{"formula": "orthorhombic LaInO3", "sg": "Pnma", "xc": "r2SCAN+rVV10", "E_form [eV per atom]": -2.86}
{"formula": "SbB3O6", "sg": "C2", "xc": "r²SCAN", "E_form [eV per atom]": -2.29}
{"formula": "AlGeO3", "sg": "R-3", "xc": "r²SCAN", "E_form [eV per atom]": -2.03}
{"formula": "Sn5Se7", "sg": "C2/m", "xc": "r²SCAN", "E_form [eV per atom]": -0.41}
{"formula": "MgVO3", "sg": "Cmcm", "xc": "r²SCAN", "E_form [eV per atom]": -2.81}
{"formula": "Ta2Be", "sg": "I4/mcm", "xc": "r²SCAN", "E_form [eV per atom]": -0.19}
{"formula": "Ca2LaN", "sg": "P4/nmm", "xc": "r²SCAN", "E_form [eV per atom]": -0.73}
{"formula": "RbAgGeF6", "sg": "P312", "xc": "r2SCAN+rVV10", "E_form [eV per atom]": -2.52}
{"formula": "In3Al5O12", "sg": "Ia-3d", "xc": "HSE", "E_form [eV per atom]": -2.52}
{"formula": "ScNbRu2", "sg": "Fm-3m", "xc": "r²SCAN", "E_form [eV per atom]": -0.60}
{"formula": "CsRbO2", "sg": "P-62m", "xc": "r2SCAN+rVV10", "E_form [eV per atom]": -1.18}
{"formula": "Pr4Mg5Ge6", "sg": "Cmc21", "xc": "r²SCAN", "E_form [eV per atom]": -0.71}
{"formula": "Sr2BiTaO6", "sg": "C2/m", "xc": "r²SCAN", "E_form [eV per atom]": -2.75}
{"formula": "SrAl2O4 (strontium monoaluminate)", "sg": "P2_1/c", "experimental value": "SrAl2O4 (SOL-A): formation enthalpy -559.4 kcal/mol (298 K)", "xc": "r²SCAN", "E_form [eV per atom]": -3.33}
{"formula": "VCo4Ga3", "sg": "I4/mmm", "xc": "r²SCAN", "E_form [eV per atom]": -0.25}
{"formula": "AsTe3", "sg": "R-3m", "xc": "r2SCAN+rVV10", "E_form [eV per atom]": 0.10}
{"formula": "V2As24O41", "sg": "P222", "xc": "r²SCAN", "E_form [eV per atom]": -1.22}
{"formula": "La4CoSn8", "sg": "Pmm2", "xc": "r²SCAN", "E_form [eV per atom]": -0.65}
{"formula": "Ca3MgO4", "sg": "Cmmm", "xc": "r²SCAN", "E_form [eV per atom]": -3.07}
{"formula": "TiTaMo", "sg": "C2/m", "xc": "r2SCAN+rVV10", "E_form [eV per atom]": -0.12}
{"formula": "Pb2Ti3O8", "sg": "C2/m", "xc": "r2SCANh", "E_form [eV per atom]": -2.72}
{"formula": "BaYCuS3", "sg": "Cmcm", "xc": "r²SCAN", "E_form [eV per atom]": -1.99}
{"formula": "MnFe14Al", "sg": "Cmmm", "xc": "r²SCAN", "E_form [eV per atom]": -0.01}
{"formula": "delafossite CuGaO2", "sg": "R-3m", "xc": "r2SCAN+U", "E_form [eV per atom]": -1.60}